crystal & symmetry & case & functional & remark & result \\
\hline
gallium mononitride (GaN) & P6$_{3}$mc & Na interstitial at a threading edge dislocation, Burgers vector 1/3⟨11-20⟩, line along [0001], glide plane (1-100), core structure: 5/7 ring, one defect per 10.4 Å of line & r2SCAN & not checked against measurements & (+1/0) transition level above the bulk valence band maximum for the defect at the dislocation core 1.28 eV; (0/-1) transition level above the bulk valence band maximum for the defect at the dislocation core 1.83 eV \\
carborundum (SiC) & P6$_{3}$mc & Be_Si at the Si core of the basal-plane 30° Shockley partial dislocation, 4H polytype, Burgers vector 1/3⟨1-100⟩, line along ⟨11-20⟩, glide plane (0001), core structure: glide set, with its core atoms paired along the line, one defect per 12.3 Å of line & r2SCAN & not checked against measurements & (0/-1) transition level above the bulk valence band maximum for the defect at the dislocation core 1.96 eV; (-1/-2) transition level above the bulk valence band maximum for the defect at the dislocation core 2.25 eV; Fermi level above the bulk VBM at which the defect in the bulk changes between charge states 0 and -1 0.14 eV; Fermi level above the bulk VBM at which the defect in the bulk changes between charge states -1 and -2 0.81 eV \\